First-principles data

- 4H-silicon carbide (P63mc), Co interstitial (Co_i), net spin 2 μB at charge +1 and 1 μB at charge 0, in a metastable form at charge 0: r2SCAN (remark: one charge is never the lowest (negative U); such energies were too low in their lab check) vertical photoionisation energy for electron release from charge state 0 1.81 eV, vertical photoluminescence energy for hole capture at charge 0 0.79 eV